Task: estimate the DD-r2SCAN result for a Zn–H defect pair (Zn_Al–H_i) in alpha-aluminium oxide (#167) (charge-state-specific ground-state geometry) (remark: the supercell may bias an open shell's anisotropy; not checked against measurements).
Answer: dΔE_f/dε for (001) in-plane biaxial strain (positive in tension), q = +2, εF = 0 at the VBM -146 meV/%, lowest slope of formation energy vs. tensile strain among defect orientations, uniaxial stress along [100], charge +2, Fermi level at the valence band maximum -65 meV/% and max. dE_f/dε over orientations (uniaxial stress ∥ [100], tensile ε > 0, q = +2, EF = E_VBM) -45 meV/%

Q: What does DD-r2SCAN give for a N–Zr defect pair (N_O–Zr_Si) in low quartz (silicon dioxide) (charge-state-specific ground-state geometry) (remark: the supercell may bias an open shell's anisotropy; depends on the cell's size; not checked against measurements)?
A: The dΔE_f/dε for (001) in-plane biaxial strain (positive in tension), q = +2, εF = 0 at the VBM is -61 meV/%, the lowest slope of formation energy vs. tensile strain among defect orientations, uniaxial stress along [100], charge +2, Fermi level at the valence band maximum is -123 meV/% and the max. dE_f/dε over orientations (uniaxial stress ∥ [100], tensile ε > 0, q = +2, EF = E_VBM) is 85 meV/%.

Task: estimate the r²SCAN result for an Al–Mg defect pair (Al_Si–Mg_Si) in beta-silicon nitride (charge-state-specific ground-state geometry) (remark: the pair may not be bound; the supercell may bias an open shell's anisotropy; not checked against measurements).
Answer: dΔE_f/dε for (001) in-plane biaxial strain (positive in tension), q = -2, εF = 0 at the VBM -351 meV/%, lowest slope of formation energy vs. tensile strain among defect orientations, uniaxial stress along [100], charge -2, Fermi level at the valence band maximum -156 meV/% and max. dE_f/dε over orientations (uniaxial stress ∥ [100], tensile ε > 0, q = -2, EF = E_VBM) -51 meV/%

Task: estimate the HSE06 result for La on Hf's site next to W on Hf's site in monoclinic HfO2 (P21/c) (in its lowest form at each charge) (remark: the supercell may bias an open shell's anisotropy; not checked against measurements).
Answer: slope of the defect formation energy versus biaxial strain in the (001) plane (tensile positive) for charge state 0 -163 meV/% and slope of defect formation energy vs. axial tensile strain, uniaxial stress in the [100] direction, q = 0 -62 meV/%

Q: What does DD-r2SCAN give for Cl on O's site next to Zn on Cu's site in Cu2O (Pn-3m) (in its lowest form at each charge) (remark: the supercell may bias an open shell's anisotropy; not checked against measurements)?
A: The lowest (most negative or least positive) strain derivative of the formation energy among defect orientations, (001) biaxial tension, charge state +1, Fermi level at the valence band maximum is -63 meV/%, the upper bound over defect orientations of the formation energy change per unit tensile biaxial strain in the (001) plane, charge +1, Fermi level at VBM is 14 meV/%, the lowest slope of formation energy vs. tensile strain among defect orientations, uniaxial stress along [110], charge +1, Fermi level at the valence band maximum is -19 meV/% and the max. dE_f/dε over orientations (uniaxial stress ∥ [110], tensile ε > 0, q = +1, EF = E_VBM) is 8 meV/%.

Q: What does HSE06 give for a Nb–Sc defect pair (Nb_Zr–Sc_Zr) in monoclinic zirconium oxide (#14) (charge-state-specific ground-state geometry) (remark: the supercell may bias an open shell's anisotropy; not checked against measurements)?
A: The dΔE_f/dε for (001) in-plane biaxial strain (positive in tension), q = -1, εF = 0 at the VBM is 9 meV/% and the formation energy change per unit tensile strain under [100] uniaxial stress, q = -1, EF at the valence band maximum is -22 meV/%.

Q: What does HSE06 give for a Mo–O defect pair (Mo_In–O_i) in bixbyite indium sesquioxide (#206) (charge-state-specific ground-state geometry) (remark: the supercell may bias an open shell's anisotropy; not checked against measurements)?
A: The biaxial strain coefficient of the defect formation energy ((001) plane, tensile positive), lowest value over all orientations, charge state 0 is -24 meV/%, the largest (most positive or least negative) strain derivative of the formation energy among defect orientations, (001) biaxial tension, q = 0 is -9 meV/%, the rate of change of the formation energy with uniaxial-stress tensile strain along [110], q = 0, lowest value over orientations is -44 meV/% and the dE_f/dε for uniaxial stress ∥ [110] (ε > 0 in tension, q = 0, max. over orientations) is 38 meV/%.

Q: What does r²SCAN give for a La–W defect pair (La_Hf–W_Hf) in HZO (#7) (ordered alloy, ground-state structure in each charge state) (remark: the supercell may bias an open shell's anisotropy; not checked against measurements)?
A: The dΔE_f/dε for (001) in-plane biaxial strain (positive in tension), q = -1, εF = 0 at the VBM is -207 meV/% and the formation energy change per unit tensile strain under [100] uniaxial stress, q = -1, EF at the valence band maximum is -40 meV/%.

Task: estimate the r²SCAN result for a Sc–Ti defect pair (Sc_Mg–Ti_Mg) in magnesia (charge-state-specific ground-state geometry) (remark: the supercell may bias an open shell's anisotropy; not checked against measurements).
Answer: biaxial strain coefficient of the defect formation energy ((001) plane, tensile positive), lowest value over all orientations, charge state 0 -131 meV/%, largest (most positive or least negative) strain derivative of the formation energy among defect orientations, (001) biaxial tension, q = 0 -105 meV/%, rate of change of the formation energy with uniaxial-stress tensile strain along [110], q = 0, lowest value over orientations -86 meV/% and dE_f/dε for uniaxial stress ∥ [110] (ε > 0 in tension, q = 0, max. over orientations) -13 meV/%

Task: estimate the HSE06 result for a N–N defect pair (N_O–N_O) in cubic yttrium(III) oxide (#206) (charge-state-specific ground-state geometry) (remark: the supercell may bias an open shell's anisotropy; not checked against measurements).
Answer: lowest (most negative or least positive) strain derivative of the formation energy among defect orientations, (001) biaxial tension, charge state +3, Fermi level at the valence band maximum -170 meV/%, upper bound over defect orientations of the formation energy change per unit tensile biaxial strain in the (001) plane, charge +3, Fermi level at VBM -47 meV/%, lowest slope of formation energy vs. tensile strain among defect orientations, uniaxial stress along [110], charge +3, Fermi level at the valence band maximum -75 meV/% and max. dE_f/dε over orientations (uniaxial stress ∥ [110], tensile ε > 0, q = +3, EF = E_VBM) 15 meV/%

Q: What does HSE06 give for a Sn–Zn defect pair (Sn_Ga–Zn_Ga) in monoclinic gallia (charge-state-specific ground-state geometry) (remark: the pair may not be bound; the supercell may bias an open shell's anisotropy; not checked against measurements)?
A: The dΔE_f/dε for (001) in-plane biaxial strain (positive in tension), q = +2, εF = 0 at the VBM is -234 meV/% and the formation energy change per unit tensile strain under [100] uniaxial stress, q = +2, EF at the valence band maximum is -64 meV/%.

Q: What does HSE06 give for a B–Ti defect pair (B_Si–Ti_Hf) in hafnium orthosilicate (#141) (charge-state-specific ground-state geometry) (remark: the pair may not be bound; the supercell may bias an open shell's anisotropy; not checked against measurements)?
A: The dΔE_f/dε for (001) in-plane biaxial strain (positive in tension), q = -3, εF = 0 at the VBM is -36 meV/%, the lowest slope of formation energy vs. tensile strain among defect orientations, uniaxial stress along [100], charge -3, Fermi level at the valence band maximum is -38 meV/% and the max. dE_f/dε over orientations (uniaxial stress ∥ [100], tensile ε > 0, q = -3, EF = E_VBM) is 4 meV/%.

Q: What does HSE06 give for a Ga–Sb defect pair (Ga_Sn–Sb_Sn) in rutile stannic oxide (charge-state-specific ground-state geometry) (remark: the pair may not be bound; the supercell may bias an open shell's anisotropy; not checked against measurements)?
A: The dΔE_f/dε for (001) in-plane biaxial strain (positive in tension), q = +2, εF = 0 at the VBM is 51 meV/% and the formation energy change per unit tensile strain under [100] uniaxial stress, q = +2, EF at the valence band maximum is 11 meV/%.

Q: What does HSE06 give for La on Ca's site next to interstitial F in CaF2 (Fm-3m) (in its lowest form at each charge) (remark: the supercell may bias an open shell's anisotropy; not checked against measurements)?
A: The lowest (most negative or least positive) strain derivative of the formation energy among defect orientations, (001) biaxial tension, charge state +1, Fermi level at the valence band maximum is -136 meV/%, the upper bound over defect orientations of the formation energy change per unit tensile biaxial strain in the (001) plane, charge +1, Fermi level at VBM is -126 meV/%, the lowest slope of formation energy vs. tensile strain among defect orientations, uniaxial stress along [110], charge +1, Fermi level at the valence band maximum is -50 meV/% and the max. dE_f/dε over orientations (uniaxial stress ∥ [110], tensile ε > 0, q = +1, EF = E_VBM) is -19 meV/%.

Task: estimate the HSE06 result for La on Zr's site next to P on Si's site in ZrSiO4 (I41/amd) (in its lowest form at each charge) (remark: the supercell may bias an open shell's anisotropy; not checked against measurements).
Answer: dΔE_f/dε for (001) in-plane biaxial strain (positive in tension), q = +1, εF = 0 at the VBM -311 meV/%, lowest slope of formation energy vs. tensile strain among defect orientations, uniaxial stress along [100], charge +1, Fermi level at the valence band maximum -165 meV/% and max. dE_f/dε over orientations (uniaxial stress ∥ [100], tensile ε > 0, q = +1, EF = E_VBM) -132 meV/%

Q: What does HSE06 give for a Fe-on-Al substitution (Fe_Al) in rhombohedral lanthanum aluminum oxide (#167) (charge-state-specific ground-state geometry) (remark: rough, as the host's stress is far from linear; the supercell may bias an open shell's anisotropy; not checked against measurements)?
A: The dΔE_f/dε for (001) in-plane biaxial strain (positive in tension), q = -1, εF = 0 at the VBM is -267 meV/% and the formation energy change per unit tensile strain under [100] uniaxial stress, q = -1, EF at the valence band maximum is -59 meV/%.